First-principles data

We ran DFT-PBEsol on tetragonal intermetallic In₈Al [I4/mmm] and found that its V/N is 24.7 A^3/atom.
We ran DFT (LDA) on the (010) surface plane of orthorhombic intermetallic HfPt₃Pd₄ [Immm] (9.9-Å-thick slab) and found that its work function is 5.05 eV.
When tetragonal tantalum tungsten vanadium carbide (Ta₂W₂VC₅) [I4/mmm] is calculated with DFT-HSE06, the near-Fermi-level density of states (DOS, window half-width ≈ 0.4 eV) is 0.376 states/eV per atom.
We ran rev-vdW-DF2 on the (001) surface plane of monoclinic InHBr [C2/m] (17.9-Å-thick slab) and found that its EA is 3.18 eV.
We ran optB88-vdW on monoclinic platinum ditelluride [C2/m] and found that its near-Fermi-level density of states (DOS, window half-width ≈ 0.4 eV) is 0.316 states/eV per atom.
When a neutral Rh interstitial in BaIrRhO6 [P312] (27-atom cell, from the pure elements) is calculated with PET-MAD-S 1.6 (machine-learned potential), the E_form is -1.55 eV.
We ran DFT-r2SCAN on rhombohedral AgNi₂AsO₆ [R3] and found that its maximum site-projected spin moment is 1.628 μ_B.
We ran DFT-PBEsol on hexagonal intermetallic Zr₂NiZn₃ [P6₃/mmc] and found that its incompressibility is 133 GPa.
We ran PET-OMAD-S (machine-learned potential) on rhombohedral intermetallic TaTi₃V₆W₂ [R3m] and found that its polycrystalline transverse sound velocity is 2.016 km s⁻¹ and its θ_D^el is 275.3 K.
When rhombohedral zirconium titanium oxide (Zr₆Ti₁₂O) [R-3m] is calculated with MACE-MPA-0 (machine-learned potential) (remark: without LO-TO splitting), the highest phonon wavenumber at q = 0 (without LO–TO splitting) is 482 cm-1.
When a neutral Ti monovacancy (VTi) in orthorhombic calcium titanium oxide (Ca₂TiO₄) [Fddd] (28 atoms/cell) is calculated with DFT-HSE06 (remark: doubtful: the run may have ended in a false, metastable or unconverged electronic or spin state), the mean outward NN displacement Δr around the defect is -0.153 angstrom and the displacement d_max of the most displaced host atom is 0.269 angstrom.
When a Sb atom occupying a Se lattice site (SbSe) in tetragonal Cu₂PdGeSe₄ [I-42m] (1 in every 16 substituted) is calculated with DFT-r2SCAN, the substitution energy E_sub is 0.56 eV.
We ran r²SCAN+D3(BJ) on a sheet of HgTlF6 [P-1] (2 layers) and found that its work function is 9.17 eV.
When the (101) surface plane of tetragonal YTi₂S₄I [P4/mmm] (8.3-Å-thick slab) is calculated with DFT-PBEsol (remark: doubtful: the cells may differ in a second way, such as a distortion that only some of them made, so their differences needn't come from the stated change), the work function is 4.83 eV.
When tetragonal intermetallic Ti₅Fe₄Rh [P4/mmm] is calculated with SevenNet-0 (machine-learned potential) (remark: without LO-TO splitting), the highest phonon wavenumber at q = 0 (without LO–TO splitting) is 287 cm-1.
When a neutral N self-interstitial (Nᵢ) in cubic AlB₃N₄ [P-43m] (32 atoms/cell) is calculated with DFT-HSE06, the displacement d_max of the most displaced host atom is 0.682 angstrom.
When the (010) surface of GeO2 [Pna21] (10.8 Å film) is calculated with DFT-HSE06, the ⟨d_NN⟩ is 1.712 angstrom, the distance between the top and bottom atomic planes of the slab is 9.995 angstrom and the separation of the closest pair of atoms is 1.619 angstrom.
When rhombohedral strontium bismuth oxide (Sr₃BiO₆) [R-3] is calculated with DFT-PBEsol, the incompressibility is 80 GPa.
When Pb substituting for Al (next to 3 Ag, 6 Al and 3 Cu) in Ag2CuAl4 [R3m] (1 in 16) is calculated with r²SCAN+rVV10 (remark: doubtful: it includes the strain energy of another functional's geometry), the substitution energy E_sub is 1.33 eV.
We ran TASK on a nanosheet of monoclinic Bi₂SSeI₂ [Pm] (1 layer thick) and found that its calculated E_g^dir is 3.001 eV.
We ran r²SCANh on a neutral Mn monovacancy (VMn) (site 2 of 2) in monoclinic potassium manganese sulfide (K₂Mn₃S₄) [P2/c] (36 atoms/cell) (remark: not the ground state) and found that its calculated widest band gap in the vicinity of the Fermi level is 1.905 eV, its net magnetic moment of the simulation cell (spin only) is 53 μ_B and its maximum site-projected spin moment is 4.416 μ_B.
We ran DFT-r2SCAN on a Ca atom occupying a Sr lattice site (CaSr) in orthorhombic intermetallic Sr₂Cu₃InSn₄ [C222] (1 in every 6 substituted) and found that its substitution energy E_sub is 0.30 eV.
We ran DFT-r2SCAN on the (11-20) surface plane of rhombohedral intermetallic Co₃Cu₄ [R3m] (5.0-Å-thick slab) and found that its ⟨d_NN⟩ is 2.392 angstrom, its distance between the top and bottom atomic planes of the slab is 3.649 angstrom and its separation of the closest pair of atoms is 2.326 angstrom.
When the (110) surface plane of cubic manganese cobalt antimonide (Mn₂CoSb) [F-43m] (8.3-Å-thick slab) is calculated with HSE03, the near-Fermi-level density of states (DOS, window half-width ≈ 0.2 eV) is 0.293 states/eV per atom, the spin polarization ratio near the Fermi energy is -7.58 % and the maximum site-projected spin moment is 4.044 μ_B.
We ran HSE12s on a Na atom occupying a Ca lattice site (NaCa) in tetragonal intermetallic Ca₂PtZn₃Ga₄ [P-4m2] (1 in every 8 substituted) and found that its near-Fermi-level density of states (DOS, window half-width ≈ 0.4 eV) is 0.334 states/eV per atom.
We ran optB88-vdW on the (001) surface plane of tetragonal intermetallic TiPd₂ [I4/mmm] (12.9-Å-thick slab) and found that its near-Fermi-level density of states (DOS, window half-width ≈ 0.2 eV) is 0.892 states/eV per atom.
We ran DFT-r2SCAN on the (10-10) surface plane of hexagonal intermetallic TaAu₅ [P-62m] (12.8-Å-thick slab) and found that its ⟨d_NN⟩ is 2.755 angstrom, its distance between the top and bottom atomic planes of the slab is 11.44 angstrom and its separation of the closest pair of atoms is 2.708 angstrom.
When an I atom occupying a Br lattice site (IBr) (next to 2 Th) in a sheet of strontium thorium bromide (SrThBr₆) (1 in every 24 substituted) is calculated with N12 (remark: doubtful), the EA is 4.20 eV.
When a nanosheet of rhombohedral LuHCl [R-3m] (3 monolayers) is calculated with vdW-DF-cx, the cleavage energy E_cl is 0.35 J/m².
When the (10-10) surface plane of trigonal Ba₃Se₂Po [P-3m1] (12.3-Å-thick slab) is calculated with DFT-HSE06, the valence band maximum below the vacuum level is 4.24 eV.
We ran optPBE-vdW on the (010) surface plane of orthorhombic lanthanum scandium oxide (La₃ScO₆) [Amm2] (18.7-Å-thick slab) and found that its EA is 2.40 eV.
We ran DFT-HSE06 on the (100) surface plane of tetragonal intermetallic NiAu [P4/nmm] (11.3-Å-thick slab) (remark: doubtful: the cells may be in different spin or electronic states, so their differences needn't come from the stated change) and found that its net magnetization is 0.45 μB per atom.